An In atom (neighbours O at 2.08, 2.16, 2.20 and 2.29 Å; H at 1.73 Å; nearest metal In at 3.26 Å; 1.73 Å from the defect) at two interstitial H from a split H2 (charge 0; as one H on metal and a hydroxyl; the metals nearest to either H are In at 1.7 Å, Ga at 2.5 Å, In at 2.7 Å, In at 2.8 Å and In at 3.0 Å) in amorphous In-Ga mixed oxide with a molar In-to-Ga ratio of 2:1 was studied in HSE06 on r2SCAN geometries (remark: such values missed their lab check, which had only other elements; a learned potential made the glass), where its quadrupole coupling C_Q of ¹¹⁵In equals -480 MHz and its field-gradient asymmetry η equals 0.34.